C$_{28}$H$_{34}$CdN$_{6}$O$_{10}$ (No. 2)
functional: r2SCAN+rVV10
average N Bader charge: -1.34 e
average H Bader charge: 0.23 e
average Cd Bader charge: 1.36 e
average C Bader charge: 0.41 e
average O Bader charge: -1.26 e

C$_{13}$H$_{9}$ClO$_{4}$ (No. 4)
functional: r2SCAN+rVV10
average C Bader charge: 0.32 e
average H Bader charge: 0.08 e
average O Bader charge: -1.18 e
average Cl Bader charge: -0.18 e

BaCrO4 (Cmcm)
functional: r²SCAN
average Ba Bader charge: 1.70 e
average Cr Bader charge: 2.18 e
average O Bader charge: -0.97 e

SrIr4Ge6 (I-42m)
functional: r²SCAN
average Sr Bader charge: 1.40 e
average Ir Bader charge: -0.89 e
average Ge Bader charge: 0.36 e

Co$_{5}$Pd (No. 12)
functional: r²SCAN
average Co Bader charge: 0.12 e
average Pd Bader charge: -0.59 e

GaZr$_{4}$N$_{3}$ (No. 194)
functional: r²SCAN
average Ga Bader charge: -1.11 e
average Zr Bader charge: 1.75 e
average N Bader charge: -1.96 e

RhPdBi6 (C2/m)
functional: r2SCAN+rVV10
average Rh Bader charge: -0.58 e
average Pd Bader charge: -0.52 e
average Bi Bader charge: 0.18 e

TaMoC (C2/m)
functional: r²SCAN
average Ta Bader charge: 1.21 e
average Mo Bader charge: 0.55 e
average C Bader charge: -1.75 e

La$_{2}$Zn$_{3}$Ge$_{6}$ (No. 63)
functional: r²SCAN
average La Bader charge: 1.48 e
average Zn Bader charge: 0.12 e
average Ge Bader charge: -0.55 e

monoclinic PbGa2UCl8 (P2/m)
functional: r2SCAN+rVV10
average Pb Bader charge: 1.36 e
average Ga Bader charge: 0.78 e
average U Bader charge: 2.39 e
average Cl Bader charge: -0.66 e

Mn$_{2}$Pt$_{4}$Zn$_{3}$ (No. 12)
functional: r²SCAN
average Mn Bader charge: 0.99 e
average Pt Bader charge: -0.86 e
average Zn Bader charge: 0.49 e

LaBiO$_{2}$S (No. 156)
functional: r²SCAN
average La Bader charge: 2.05 e
average Bi Bader charge: 1.80 e
average O Bader charge: -1.31 e
average S Bader charge: -1.23 e

Ca$_{6}$AuIn$_{2}$ (No. 136)
functional: r²SCAN
average Ca Bader charge: 1.24 e
average Au Bader charge: -1.75 e
average In Bader charge: -2.84 e

MnV$_{4}$O$_{12}$ (No. 1)
functional: r2SCAN+U
average Mn Bader charge: 2.01 e
average V Bader charge: 2.35 e
average O Bader charge: -0.95 e

face-centered cubic Rb
functional: r²SCAN
average Rb Bader charge: 0.04 e

Y2MgZn6 (P-3m1)
functional: r²SCAN
average Y Bader charge: 1.56 e
average Mg Bader charge: 1.44 e
average Zn Bader charge: -0.76 e